First-principles data

Ni on Sc's site in Y3ScO6 (Cmc21) was studied in r2SCAN with HSE06 band edges, where its unpaired electrons (charge +2) equals 1, its unpaired electrons (charge +1) equals 0.00, its unpaired electrons (charge -1) equals 0.00, its unpaired electrons (charge -2) equals 1 and its unpaired electrons (charge -3) equals 0.00. Mg on Al's site in rhombohedral Al4C3 (R-3m) (site 6c at 0 0 0.29, in the growth that favours it most) was studied in r2SCAN with HSE06 band edges, where its formation energy with Fermi level at valence band top (charge 0) equals 1.31 eV and its formation energy with Fermi level at valence band top (charge -1) equals 1.41 eV. Ca$_2$TiO$_4$ (010) (Pnma) (outermost layer a half-occupied layer of Ca, subsurface O) was studied in r2SCAN meta-GGA, where its outer atoms move out from slab middle (Ca) equals -0.30 Å. Within r2SCAN with HSE06 band edges, substitutional Si on the Ga site (Si$_\text{Ga}$) in KGaH$_4$ (Pnma) is found to have a transition level above valence band (+1/-1) of 4.54 eV and a transition level below conduction band (+1/-1) of 1.70 eV. KS6Br (P-1) was studied in HSE06 hybrid DFT, where its computed layer band gap equals 3.39 eV. The complex formed by substitutional In on the Ga site and substitutional In on the Ga site (In$_\text{Ga}$–In$_\text{Ga}$) in wurtzite GaN was studied in r2SCAN meta-GGA, where its binding energy (positive if they attract) (In_Ga(0) + In_Ga(0) → In_Ga–In_Ga(0)) equals -0.06 eV. Substitutional Li on the Be site (Li$_\text{Be}$) in ZnBeSi$_2$N$_4$ (I$\bar{4}$) (at the chemical potential limit most favorable to the defect) was studied in r2SCAN with HSE06 band edges (remark: further charges may be stable), where its formation energy with Fermi level in mid gap equals 0.87 eV. Within r2SCAN meta-GGA, Cu[B(OH)$_4$]Cl (001) (P4/n) (outermost layer Cl, subsurface 4 H) is found to have a filled surface states above valence top of 0.10 eV and a tensile surface stress averaged over directions of 0.1 N/m. Within r2SCAN+rVV10 with HSE06 band edges, substitutional W on the Mo site (W$_\text{Mo}$) in 3R-MoTe$_2$ (at the chemical potential limit most favorable to the defect) (remark: further charges may be stable) is found to have a formation energy with Fermi level in mid gap of 0.10 eV. Within r2SCAN meta-GGA, Cu$_2$O (110) (Pn$\bar{3}$m) (outermost layer a half-occupied layer of Cu, subsurface CuO) is found to have an outer atoms move out from slab middle (Cu) of -0.95 Å. Within HSE06 hybrid DFT, the complex formed by substitutional Ga on the Si site and substitutional Sn on the Ge site (Ga$_\text{Si}$–Sn$_\text{Ge}$) in zinc-blende SiGe (F$\bar{4}$3m) (atomically ordered alloy) (remark: Sn_Ge(0) can rearrange into a lower defect) is found to have a binding energy (positive if they attract) (Ga_Si(-1) + Sn_Ge(0) → Ga_Si–Sn_Ge(-1)) of -0.09 eV. Within HSE06 hybrid DFT, interstitial H (H$_\text{i}$) in Mg$_2$B$_{24}$C (P$\bar{4}$n2) is found to have a transition level above valence band (+1/0) of 2.35 eV, a transition level below conduction band (+1/0) of 1.04 eV, a transition level above valence band (0/-1) of 2.72 eV and a transition level below conduction band (0/-1) of 0.67 eV.